Crystal; System; Functional; Remark; Energy of attraction between the defect and the domain wall (negative if they repel) [eV]
proton bound to O at the head-to-tail 90° domain wall on (011) in polar orthorhombic (Pca21) Hf0.5Zr0.5O2; a twin that exchanges b and c, by the operation (a,c,b), cations ordered in planes that alternate along a, charge +1, defect at (0.25, 0.75, 0.75) of the non-polar parent's cell, 3-fold O site, one defect per 75 Å² of wall; r2SCAN+rVV10; "not checked against measurements; the periodic cell distorts the wall's potential step; the wall slides freely from some places; the wall is held partway through a step, so it depends on the defects' spacing; uncorrected for its images' field, which can attract the wall"; 0.259
La_Hf–V_O complex at the 180° (010) domain wall in orthorhombic Pca2_1 Hf0.5Zr0.5O2; locally Pbca wall with reversed tetragonal distortion and in-register polar layers, layered cation order alternating along c, q = +1, defect at (0, 0, 0) and (0.25, -0.25, 0.25) of the non-polar parent cell, 3-coordinated O site, 53 Å² of wall per defect; LDA on r2SCAN+rVV10 geometries; "not checked against measurements; the defect's form is only metastable; a lower form, in which an atom hops or much of the host moves, isn't counted; uncorrected for its images' field, which can attract the wall"; 0.065